a shorted capacitor of polar (Pca21) Hf0.5Zr0.5O2 (001) between Si-ended CoSi2(001) electrodes, 8 cation planes thick, ordered alloy, fluorite-type CoSi2 strained to fit the film, abrupt single-domain model, polarization counted from cubic fluorite, with 1 O removed for each outermost cation at its top interface, polarized toward the top interface, at the interface that the polarization points away from / r2SCAN+rVV10 (remark: not checked against measurements; the electrode is strained by up to 5.1%) / surface density of contacts between the film's Hf and the electrode's Si: 11.4 per nm² / minimum distance between Hf in the film and Si in the electrode: 3.17 angstrom / mean interfacial bond length between film Hf and electrode Si: 3.30 angstrom